According to LDA, a gallium atom occupying an aluminum lattice site (next to 12 Al) in rhombohedral Cu2Al5 [R-3m, No. 166] (substitution level 1/35) has a density of states within about 0.4 eV of the Fermi level of 0.341 states/eV per atom. According to optB88-vdW, a zirconium atom occupying a lutetium lattice site in trigonal LuCuIn [P31m, No. 157] (substitution level 1/9) has a density of states within about 0.4 eV of the Fermi level of 0.432 states/eV per atom. According to LDA, an indium atom occupying a gallium lattice site (8-fold site) in rhombohedral MgNi4Ga3 [R-3m, No. 166] (substitution level 1/12) has a density of states within about 0.4 eV of the Fermi level of 0.488 states/eV per atom. According to PBEsol, PuH3 [P63/mmc] (remark: not the ground state) has a density of states within about 0.4 eV of the Fermi level of 1.308 states/eV per atom, a spin polarisation near the Fermi level of 96.77 % and a largest spin moment on one atom of 3.946 μB. According to r2SCAN, an aluminum atom occupying a nickel lattice site in hexagonal CoNiCu2 [P-6m2, No. 187] (substitution level 1/9) has a density of states within about 0.4 eV of the Fermi level of 0.682 states/eV per atom, a spin polarisation near the Fermi level of -38.35 %, a net spin moment of the cell of 18.46 μB and a largest spin moment on one atom of 1.985 μB. According to r2SCAN+SOC, VW5Mo6 [Immm] has a density of states within about 0.4 eV of the Fermi level of 0.452 states/eV per atom. According to HSEsol, a neutral copper vacancy (6-fold site) in trigonal Sc3Cu4Sn2 [P31m, No. 157] (27-atom host supercell) has a density of states within about 0.4 eV of the Fermi level of 0.467 states/eV per atom. According to r2SCAN, a neutral indium vacancy in tetragonal Mg4In2N [I41/amd, No. 141] (28-atom host supercell) has a density of states within about 0.4 eV of the Fermi level of 0.217 states/eV per atom.